Calculations on a (0001)-oriented surface of Rh3W (space group P63/mmc) (t_film = 4.4 Å) with PBEsol yield a density of states within about 0.2 eV of the Fermi level of 1.385 states/eV per atom.

Calculations on MnP-type palladium monogermanide with PBE yield a density of states within about 0.2 eV of the Fermi level of 0.256 states/eV per atom.

Calculations on a (100)-oriented surface of Al3Ga2As5 (space group Imm2) (t_film = 4.1 Å) with PBE yield an ionization potential of 5.47 eV.

With LDA, we obtain for P on the N site (PN) in Ti2CN (space group R-3m) (doped with 25% phosphorus) a density of states within about 0.4 eV of the Fermi level of 0.345 states/eV per atom.

With PBE, we obtain for a nanosheet of GaAl3Se4 (remark: doubtful) a hole mass (harmonic mean over directions) of 3.418 m_e.

Calculations on a (110)-cut slab of indium monophosphide (thickness ~10 Å, B replacing the outermost In atoms) with PBE yield a mean distance to the nearest neighbour of 2.382 Å, a height between the outermost atoms of 7.186 Å and a distance from a replaced site to the nearest atom of the rest of the film of 2.023 Å.

With PBE, we obtain for a (110)-oriented surface of AlCu (space group P4/mmm) (t_film = 10.3 Å) a density of states within about 0.2 eV of the Fermi level of 0.374 states/eV per atom.

With vdW-DF, we obtain for a (100)-oriented surface of Al5N3As2 (space group I-4m2) (t_film = 5.3 Å) (remark: doubtful: it includes the strain energy of another functional's geometry) a surface energy of 1.16 J/m².